A H interstitial next to Sn substituting for Hf (H_i–Sn_Hf) in monoclinic HfO2 (total spin moment of 1 μB in the 0 charge state and 0 μB in the -1 charge state, with a metastable structure in the 0 charge state) was studied in HISS (remark: one charge is never the lowest (negative U); it has rearranged away from the named sites; one vibration describes it poorly; the host also self-traps holes; such barriers missed their lab check, and real ones can be far lower), where its ΔEb for hole capture, q = -1 (classical, from potential energy curves along the configuration coordinate) equals 0.54 eV and its nonradiative hole capture barrier in the Marcus approximation, charge state -1 before capture equals 0.22 eV.